formula & symmetry & system & method & result \\
\hline
Gd1 Na1 O2 & #141 & - & MACE-MPA-0 (machine-learned potential) & lowest ω_opt(Γ) (< 0 if imaginary) 68.35 cm-1 \\
ordered Sn0.25Ge0.75O2 & #12 & +0.5% axial strain in the [001] direction & PBEsol & hole effective mass (harmonic mean over directions) 1.319 m0 \\
Mg2ZnCl6 & C2/m & on the lattice of Mg2CdCl6 & PBE+D3(BJ) & average nearest-neighbor distance 2.514 angstrom; mean bond length between the Zn site and its 6 nearest neighbours 2.505 angstrom \\
AuSn8Sb & C222 & - & PBE & volume per atom 28.3 Å3/atom \\
Bi2 Ni3 Sn2 & #12 & - & r2SCAN & volume per atom 19.3 Å3/atom \\
HgCdSSe & R3m & - & PET-OMat-S (machine-learned potential) & volume per atom 28.4 Å3/atom \\
Al1 In1 N5 Sc3 & #8 & at the lattice parameters of Sc3GaAlN5 & PBE & hole effective mass (harmonic mean over directions) 0.624 m0 \\
Br3 Cs1 Tl1 & #225 & - & GLLB-SC & average electron effective mass 0.24 m0 \\